{"compound": "MnP2S6", "space_group": "#5", "system": "at T = 300 K", "method": "r²SCAN+rVV10", "phonon frequency at 50% of cumulative κ_lat (grain size 100 nm) [1/cm]": 71, "phonon frequency at 90% of cumulative κ_lat (grain size 100 nm) [1/cm]": 149}
{"compound": "BaSrGe", "space_group": "#62", "system": "electrons as charge carriers", "method": "HSE06 + SOC", "thermoelectric power (TEP) at 600 K with doping of 1e+18 per cubic centimetre [μV K⁻¹]": -280, "thermoelectric power (TEP) at 600 K with doping of 1e+19 per cubic centimetre [μV K⁻¹]": -219, "thermoelectric power (TEP) at 600 K with doping of 1e+20 per cubic centimetre [μV K⁻¹]": -87}
{"compound": "BaZrSeS2", "space_group": "#123", "method": "r²SCAN and r²SCAN+rVV10", "remark": "has imaginary modes", "electronic contribution to the dielectric constant": 9.21, "refractive index (RI)": 3.04, "optical anisotropy Δn": 0.001, "below-gap reflectance": 0.254, "electronic contribution to the polarizability [Å³ per formula unit]": 23.1, "highest infrared-active longitudinal optical mode frequency [1/cm]": 431}
{"compound": "Li2ZnGeO4", "space_group": "#7", "method": "r²SCAN", "remark": "signs depend on the cell's orientation", "Pockels coefficient r11 [pm/V]": -1.44, "Pockels coefficient r31 [pm/V]": 0.70, "Pockels coefficient r53 [pm/V]": 0.56, "Pockels coefficient r21 [pm/V]": 0.45, "Pockels coefficient r62 [pm/V]": 0.32, "Pockels coefficient r13 [pm/V]": -0.31}
{"compound": "CsSb(PO4)2", "space_group": "#147", "system": "at T = 300 K", "method": "r²SCAN", "50% thermal conductivity accumulation frequency [1/cm]": 58, "90% thermal conductivity accumulation frequency [1/cm]": 259}
{"compound": "Na2CN2", "space_group": "C2/m", "method": "r²SCAN", "E_above_hull [meV/atom]": 0.0, "atomisation energy per atom [eV per atom]": 4.45, "mass per unit volume [g/cm3]": 2.24}
{"compound": "Cu3Ta7O19", "space_group": "P63/m", "method": "r²SCAN", "phonon frequency ω of the mode with the highest Raman intensity [1/cm]": 597, "percentage contribution of the strongest mode to the total integrated Raman intensity": 37, "Raman efficiency of the strongest peak [×10⁻⁹ per cm per sr]": 1300, "spectrally integrated Raman efficiency (all bands) [×10⁻⁹ per cm per sr]": 3500, "mean ε∞": 6.07}
{"compound": "Hg2SO4", "space_group": "#13", "system": "p-type carriers", "method": "r²SCAN + SOC", "maximum S²σ/τ at 300 K [×10¹⁰ W/(m K² s)]": 3.5, "maximum S²σ/τ at 600 K [×10¹⁰ W/(m K² s)]": 9.0, "maximum S²σ/τ at 900 K [×10¹⁰ W/(m K² s)]": 15}
{"compound": "YIn3S6", "space_group": "#11", "method": "r²SCAN", "electron Fröhlich coupling constant": 0.778, "polaronic binding energy of a conduction electron [meV]": 26, "electron polaron mass [m0]": 0.24, "hole Fröhlich parameter αh": 1.93, "binding energy E_pol of a hole polaron [meV]": 67, "h⁺ polaron eff. mass [m0]": 1.9}
{"compound": "FrCmCl4", "space_group": "#2", "method": "r²SCAN+rVV10", "lattice vibrational free energy at 50 K [meV/atom]": 22, "lattice vibrational free energy at 100 K [meV/atom]": 14, "lattice vibrational free energy at 200 K [meV/atom]": -14, "lattice vibrational free energy at 298 K [meV/atom]": -53, "lattice vibrational free energy at 600 K [meV/atom]": -218, "lattice vibrational free energy at 1000 K [meV/atom]": -496}
{"compound": "SrHfSiO5", "space_group": "C2/c", "system": "electrons", "method": "r²SCAN + SOC", "maximum S²σ/τ at 300 K [×10¹⁰ W/(m K² s)]": 3.4, "maximum S²σ/τ at 600 K [×10¹⁰ W/(m K² s)]": 9.9, "maximum S²σ/τ at 900 K [×10¹⁰ W/(m K² s)]": 18}
{"compound": "Al2SbAs", "space_group": "#122", "method": "HSE", "electronic contribution to the dielectric constant": 9.24, "refractive index (RI)": 3.04, "optical anisotropy Δn": 0.001, "below-gap reflectance": 0.255, "electronic contribution to the polarizability [Å³ per formula unit]": 18.0}
{"compound": "SrP2", "space_group": "P21/c", "system": "electrons", "method": "r²SCAN + SOC", "remark": "The undoped crystal's own electrons and holes change the coefficient by 10 μV/K or more up to 10¹⁸ per cm³ at 900 K, and the second set's often at heavier doping and lower temperature too. Those values hang on the gap, and on giving electrons and holes the same relaxation time. r2SCAN usually makes a gap too narrow. HSE06 gives these bands a gap of 1.44 eV", "thermoelectric power (TEP) at 600 K with doping of 1e+18 per cubic centimetre [μV K⁻¹]": -550, "thermoelectric power (TEP) at 600 K with doping of 1e+19 per cubic centimetre [μV K⁻¹]": -354, "thermoelectric power (TEP) at 600 K with doping of 1e+20 per cubic centimetre [μV K⁻¹]": -183, "thermoelectric power (TEP) at 600 K with doping of 1e+21 per cubic centimetre [μV K⁻¹]": -90}
{"compound": "MnZr4(PO4)6", "space_group": "#148", "method": "HSE", "electronic contribution to the dielectric constant": 2.81, "refractive index (RI)": 1.68, "optical anisotropy Δn": 0.010, "below-gap reflectance": 0.064, "electronic contribution to the polarizability [Å³ per formula unit]": 44.8}
{"compound": "PbSnTe2", "space_group": "#123", "method": "r²SCAN+rVV10", "K [GPa]": 46}
{"compound": "Gd2MoO6", "space_group": "I41/acd", "system": "at 300 K", "method": "r²SCAN", "lattice contribution to the thermal conductivity along a within one grain of size 100 nm [W m-1 K-1]": 3.1, "b-axis κph within one 100 nm crystallite [W m-1 K-1]": 3.1, "κL ∥ c (within one 100 nm grain) [W m-1 K-1]": 1.5}